{"formula": "2H-MoSe2 (P63/mmc) with Te on 2.08% of the Se sites (6.7×10²⁰ cm⁻³)", "case": "bulk layered crystal, periodic array of neutral dopants, at the undoped r2SCAN+rVV10 lattice, no spin-orbit coupling", "xc": "HSE06 on r²SCAN+rVV10 geometries", "remark": "not checked against measurements", "ΔE_VBM (doped minus undoped, host cores aligned) [eV]": 0.004, "valence-band-edge spectral weight after doping [%]": 100, "percentage contribution of tellurium to the valence band maximum (VBM) [%]": 0.7, "ΔE_CBM (doped minus undoped, host cores aligned) [eV]": -0.018, "spectral weight retained by the conduction band edge [%]": 96, "Te-projected weight of the conduction-band edge [%]": 1.3}
{"formula": "crystalline InGaZnO4 (R3m) containing 4.9×10²⁰ cm⁻³ of substitutional W on 4% of the Zn positions", "case": "separate Ga and Zn layers, neutral dopants (periodic supercell), pristine r2SCAN lattice, site symmetry 3m, spin-orbit coupling excluded", "xc": "TASK on r²SCAN geometries", "remark": "not checked against measurements", "ΔE_VBM (doped minus undoped, host cores aligned) [eV]": -0.034, "valence-band-edge spectral weight after doping [%]": 82, "percentage contribution of tungsten to the valence band maximum (VBM) [%]": 0.1, "VBM exchange splitting ΔEex (minority − majority) [eV]": 0.001, "ΔE_CBM (doped minus undoped, host cores aligned) [eV]": -0.074, "spectral weight retained by the conduction band edge [%]": 99}
{"formula": "heavily doped InAs (F-43m) with 3.12% substitution of In by Ti ([Ti] = 5.6×10²⁰ cm⁻³)", "case": "periodic neutral dopants, r2SCAN+rVV10 lattice of the undoped material, dopant site symmetry -42m, SOC not included", "xc": "LAK on r²SCAN geometries", "remark": "not checked against measurements; another form is close in energy, and other methods may prefer it", "ΔE_VBM (doped minus undoped, host cores aligned) [eV]": -0.089, "valence-band-edge spectral weight after doping [%]": 90, "percentage contribution of titanium to the valence band maximum (VBM) [%]": 3.6, "VBM exchange splitting ΔEex (minority − majority) [eV]": 0.011, "ΔE_CBM (doped minus undoped, host cores aligned) [eV]": 0.085, "spectral weight retained by the conduction band edge [%]": 96}
{"formula": "BAs (F-43m) with a substitutional silicon concentration of 1.1×10²¹ cm⁻³ (3.12% of the boron sublattice)", "case": "neutral dopants on a regular lattice, r2SCAN cell of the dopant-free crystal, SOC off", "xc": "r2SCAN", "remark": "not checked against measurements", "ΔE_VBM (doped minus undoped, host cores aligned) [eV]": -0.048, "valence-band-edge spectral weight after doping [%]": 99, "percentage contribution of silicon to the valence band maximum (VBM) [%]": 1.2, "ΔE_CBM (doped minus undoped, host cores aligned) [eV]": -0.114, "spectral weight retained by the conduction band edge [%]": 99, "Si-projected weight of the conduction-band edge [%]": 4.1}